Calculated properties

PBEsol on r2SCAN+rVV10 geometries predicts that a free-standing (112) slab of tetragonal (P42/nmc) ZrO$_{2}$ with 8 cation layers (planes indexed using lattice constants 3.6, 3.6, 5.2 Å, after adsorption of 3 HF on each face of the 37 Å² cell) (remark: not checked against measurements; it may have no barrier to the lower form; sensitive to the arrangement of H; only metastable) has a magnitude of the difference between its faces' vacuum levels of 0.01 eV.

PBEsol on r2SCAN+rVV10 geometries predicts that a freestanding HfO$_{2}$ membrane with (001) faces and 4 cation layers, derived from the monoclinic P21/c polymorph (adsorbate density 2 H$_{2}$O/26 Å² on each face) (remark: not checked against measurements; sensitive to the arrangement of H) has a magnitude of the difference between its faces' vacuum levels of 0.01 eV.